Computed values

* rhombohedral hafnium disulfide in R3̄m, #166, under uniaxial strain of +0.5% in the [0001] direction: HSE06+D3 calculated band gap 1.86 eV; vs experiment: unstrained HfS2 (P-3m1): band gap = 1.96 eV (indirect)
* tetragonal In₃BN₂P₂ in P4̄m2, #115, -0.75% (001) biaxial strain: PBEsol frequency of the lowest Γ-point optical mode (negative values denote imaginary frequencies) 65.53 cm⁻¹
* trigonal HIrS₂ in P3m1, #156: GW (G0W0@r2SCAN) calculated lowest direct bandgap 2.701 eV
* rhombohedral Mg₂LaNbO₆ in R3, #146: MACE-MPA-0 (machine-learned potential) formation energy per atom -3.01 eV atom⁻¹
* tetragonal BaCaSbF in P4/nmm, #129: PBEsol (remark: doubtful) hole effective mass (harmonic mean over directions) 0.841 m0
* tetragonal CdCo₃O₄ in P4̄m2, #115: TPSS (remark: not the ground state) net magnetic moment μ 1.10 μ_B/atom
* NaGaO2 in R-3m, +1% biaxial strain in the (0001) plane: PBEsol (remark: without LO-TO splitting) highest optical phonon frequency at Γ 543 cm⁻¹
* Li3CeBi2 in P-3m1: LDA formation energy per atom -0.67 eV atom⁻¹